Simulation summary

Formula & Space group & Theory & V/N [Å³/atom] \\
\hline
rhombohedral Ga2Al2As3Bi & R3m & r²SCAN & 24.9 \\
cubic TiW & Fd-3m & r2SCAN+SOC & 16.0 \\